DFT results

1. Sb substituting for Si at the WSi$_{2}$(110)/Si(001) interface, at a coverage of 1.12 × 10¹⁴ atoms cm⁻²: r2SCAN (remark: a nearly equal site gives another shift; the reference site may not be converged; an idealized interface; this method failed its lab check) ΔE$_{seg}$ (bulk Si → interface) -0.89 eV, ΔE$_{seg}$ (WSi$_{2}$ bulk → interface) -2.45 eV, partition energy in WSi$_{2}$ relative to Si 1.55 eV
2. interface between Zr$_{3}$In and GaN (10$\bar{1}$0): r²SCAN with HSE06 band edges (remark: this method failed its lab check) n-type Schottky barrier 0.19 eV, p-type Schottky barrier 2.96 eV
3. InAlSb (12.5% In)/In$_{0.625}$Ga$_{0.375}$As$_{0.4375}$Sb$_{0.5625}$ heterojunction on In$_{0.125}$Al$_{0.875}$Sb(110): HSE06 with spin–orbit coupling (remark: a layer has next to no gap) conduction band lineup (In$_{0.625}$Ga$_{0.375}$As$_{0.4375}$Sb$_{0.5625}$ measured from In$_{0.125}$Al$_{0.875}$Sb) -1.240 eV, valence band lineup (In$_{0.125}$Al$_{0.875}$Sb measured from In$_{0.625}$Ga$_{0.375}$As$_{0.4375}$Sb$_{0.5625}$) -0.205 eV, theoretical band gap of In$_{0.125}$Al$_{0.875}$Sb 1.493 eV, theoretical band gap of In$_{0.625}$Ga$_{0.375}$As$_{0.4375}$Sb$_{0.5625}$ 0.047 eV
4. a-Si$_{0.8}$Y$_{0.2}$O$_{1.63}$N$_{0.18}$/GaN stack: r²SCAN with hybrid band edges (remark: a learned potential made the glass) valence-band offset ΔE$_{v}$ (barrier for holes) 1.217 eV
5. interface between Yb and GaN (000$\bar{1}$): r²SCAN with HSE06 band edges (remark: this method failed its lab check) n-type Schottky barrier 0.62 eV, p-type Schottky barrier 2.53 eV
6. Ag$_{2}$F (10$\bar{1}$0)/FeP$_{2}$ (001): r²SCAN+rVV10 with HSE06 band edges (remark: this method failed a lab check: a barrier's change between two metals on one substrate) n-type Schottky barrier 0.57 eV, p-type Schottky barrier 1.05 eV
7. hexagonal BN (0001)/1L-SnS$_{2}$: r²SCAN+rVV10 (remark: this method missed its lab check) out-of-plane static dielectric constant of the film 3.25
8. ZnSiAs$_{2}$ (110) on an InGaP$_{2}$ (100) [zincblende (110)] substrate: r²SCAN+rVV10 (remark: not checked against measurements) valence band lineup (ZnSiAs$_{2}$ measured from InGaP$_{2}$) 0.23 eV, conduction band lineup (ZnSiAs$_{2}$ measured from InGaP$_{2}$) 0.17 eV
9. CaPtF$_{6}$ (01$\bar{1}$2)/As$_{2}$Te$_{3}$ (001): r²SCAN+rVV10 ideal work of separation (W$_{sep}$) 0.19 J/m2, shortest nearest-neighbour distance across the interface 2.71 Å, interface dipole potential step ΔV 0.51 eV
10. InGaSb (56.25% In)/InAlSb (87.5% In) heterojunction on InAs$_{0.3125}$Sb$_{0.6875}$(001): HSE06 with spin–orbit coupling conduction band lineup (In$_{0.875}$Al$_{0.125}$Sb measured from In$_{0.5625}$Ga$_{0.4375}$Sb) 0.208 eV, valence band lineup (In$_{0.5625}$Ga$_{0.4375}$Sb measured from In$_{0.875}$Al$_{0.125}$Sb) 0.027 eV, theoretical band gap of In$_{0.5625}$Ga$_{0.4375}$Sb 0.098 eV, theoretical band gap of In$_{0.875}$Al$_{0.125}$Sb 0.333 eV
11. P63/mmc Tm(0001) on R-3m PdCoO2(01-12): r²SCAN+rVV10 ideal work of separation (W$_{sep}$) 4.60 J/m2, shortest nearest-neighbour distance across the interface 2.02 Å, ΔΦ (Tm relative to PdCoO$_{2}$) -1.53 eV
12. Co in place of Mo at the interface of MoSi2(110) on Si(111), 1.95×10¹⁴ per cm²: HSE06 (remark: an idealized interface; the same calculation in r2SCAN failed its lab check) Schottky barrier height for electrons 0.10 eV, hole barrier height 1.05 eV